Computed values

formula & symmetry & case & theory & result \\
\hline
LaAuS2 & #11 & +2.4% uniaxial strain along [100] & GGA-PBEsol & E_strained − E_unstrained 2.214 meV/atom; uniaxial stress (tension positive) 0.972 GPa \\
L12 ZrPt3 & #221 & - & PET-OMAD-S (machine-learned potential) & longitudinal wave velocity of the polycrystalline aggregate 4.521 km/s; speed of sound (shear waves, polycrystal) 2.452 km/s; Debye temperature from elastic wave velocities 323.7 K \\
Sr2MnSnO6 & #87 & +2.4% biaxial strain in the (001) plane, other dimensions held & WC & highest spin moment of any atom 2.664 μ_B \\
Al4NP2Sb & P-4m2 & -0.8% biaxial strain in the (110) plane & HSE06 & calculated band gap 0.83 eV \\